Formula & Space group & Method & Result \\
\hline
Cu$_{2}$InBS$_{4}$ & I$\bar{4}$, #82 & DFT-r2SCAN & volume 17.4 Å³ per atom \\
spinel ZnGa$_{2}$O$_{4}$ & Fd$\bar{3}$m, #227 & DD-r2SCANH with spin-orbit coupling & theoretical band gap 5.64 eV \\